Simulation summary

Within r2SCAN, Sr7Zr(BO3)6 in R-3, no. 148 is found to have a volume of 13.3 A^3/atom.
Ca3Al2Sn2SiO12 in I4122, no. 98 (spin polarisation off) was studied in r2SCAN, where its volume equals 11.8 A^3/atom.